DFT results

At the DFT (r2SCAN) level, Sc3AsTe2 (C2/m, monoclinic) shows an energy of formation of -1.4 eV/atom.
According to DFT (PBEsol), V3GaC2(10-11) surface (P63/mmc, hexagonal) has a surface energy of 2.4 J/m2.
At the DFT (PBEsol) level, the (01-12) surface of Ti5Hg2C3 (R-3m) shows a surface energy of 2.0 J/m2.
At the DFT (r2SCAN) level, Zr10MnBi5 (I422, tetragonal) shows a net moment of 0.0 μB/atom.
According to r²SCAN, without spin-orbit coupling, over all directions, ordered Al2CSe0.5S0.5 (I-4, tetragonal) has a mean electron mass of 0.33 m_e.
According to DFT (r2SCAN), Ta3GeC2 (P63/mmc, hexagonal) has a density of 13.54 g/cm³, an energy above competing phases of 43 meV/atom, a cohesive energy of 7.72 eV/atom and a states at Fermi level of 0.36 per eV per atom.
According to r²SCANh, a neutral O vacancy in rutile GeO2 (P42/mnm) has a change of the net moment by a vacancy of 0.00 μB.
According to DFT (r2SCAN), CuZn3InS5(011) surface (C2221, orthorhombic) has a surface energy of 0.5 J/m2.
According to DFT (r2SCAN), Gd6Ni12Ga4H (Im-3m, cubic) has a density of 9.21 g/cm³, a cohesive energy of 4.58 eV/atom and a states at Fermi level of 0.526 per eV per atom.
According to DFT (r2SCAN), La3AsN2(001) surface (Pmmn, orthorhombic) has an ionization energy of 2.4 eV.
At the DD-r²SCANH with spin-orbit coupling level, Ga4AsP3 (P-43m) shows an excess of the least direct gap over the band gap by DD-r2SCANH of 0.00 eV.
At the RPBE level, the (001) surface of Ba2PtSb2 (C2/m) shows an adsorption energy of O by RPBE of -0.32 eV.